| crystal | symmetry | functional | formation energy [eV per atom] |
|---|---|---|---|
| Re3 S6 Se2 Sn1 | P3m1 | r²SCAN+D3(BJ) | -0.29 |
| As1 Cu1 Se1 | P-3m1 | GGA-PBEsol | -0.05 |
| Sr2PdSe | R-3m | GGA-PBEsol | -1.15 |
| Y4ZnGa3 intermetallic | P4/mmm | BLYP | -0.53 |